Calculated properties

According to HSE06 (partly with r²SCAN force constants) + T-matrix and Boltzmann transport, Nb_In in bixbyite In2O3 (indium site of C2 point symmetry, charge q = +2, scattering from mobile carriers omitted, [defect] = 1 × 10²⁶ m⁻³) (remark: the same calculation in r2SCAN missed its lab check on dopants that give free carriers; the defect's scattering is probably a little low) has a lattice thermal conductivity κL at 200 K of 19.1 W/(m K), a lattice thermal conductivity κL at 400 K of 8.69 W/(m K) and a lattice thermal conductivity κL at 600 K of 5.94 W/(m K). At the r2SCAN meta-GGA level, a free-standing 1.83 nm thick (111) film of TiN (space group Fm-3m) (15 atomic planes, both outermost planes Ti, [1-21] transport at 300 K) (remark: not checked against measurements; magnetic here, unlike the bulk, perhaps spuriously) shows a ballistic conductance per width G/W at -0.2 eV relative to the Fermi level of 13.8 G₀/nm, a ballistic conductance per width G/W at -0.1 eV relative to the Fermi level of 14.3 G₀/nm, a ballistic conductance per width G/W at +0.1 eV relative to the Fermi level of 15.6 G₀/nm and a ballistic conductance per width G/W at +0.2 eV relative to the Fermi level of 16.7 G₀/nm.